First-principles data

Calculations on an O atom (bonded to 1 In, 2 Ga and 1 Zn; 2.59 Å from the defect) at interstitial H (charge -1; as a hydroxyl; nearest metals Ga at 2.4 Å, Ga at 2.5 Å, Ga at 2.7 Å, In at 2.8 Å and Ga at 2.9 Å) in InGaZnO4 in the amorphous state with LAK on r2SCAN geometries (remark: such values missed their lab check; a learned potential made the glass; it may ionize in a larger cell; metals trap two of the electrons, and in HSE06 such forms are almost never as stable as charge +1) yield an oxygen-17 quadrupolar coupling C_Q of 2.29 MHz.